| crystal | system | method | remark | net growth per cycle (GPC) of Ru at 200 °C [atoms/nm²] | net growth per cycle (GPC) of Ru at 300 °C [atoms/nm²] |
|---|---|---|---|---|---|
| Ru(cod)(CO)3/NH3 thermal ALD of Ru on Ru(0001) with an additional H2 step after each NH3 pulse | doses: 10 Pa for 2 s then 100 Pa for 10 s then 100 Pa for 10 s, with 5 s purges, cod: 1,5-cyclooctadiene | a mean-field microkinetic model on optB88-vdW//rev-vdW-DF2 (worse than guessing on published processes) | this model missed its lab check; the model has no sink for the precursor's carbon, so any that stays limits growth; no growth of Ru, with solid C favoured; that may be false, as this functional puts deposition too far uphill | 0.00 | 0.00 |